Simulation summary

An O atom (bonded to 2 In and 1 Zn; to 2 In and 2 Zn without the defect; 3.72 Å from the defect) at an O vacancy holding two H (charge 0; as two H on metals; the missing O was bonded to 2 In and 2 Zn; nearest metals Zn at 2.1 Å, In at 2.2 Å, Zn at 2.6 Å, In at 3.2 Å and Ga at 3.4 Å) in amorphous InGaZnO4 of low density (5.24 g/cm³) was studied in LAK on r2SCAN geometries (remark: such values missed their lab check; a learned potential made the glass; includes a lasting rearrangement of the glass), where its electric quadrupole coupling constant C_Q of the O-17 nucleus equals 4.53 MHz.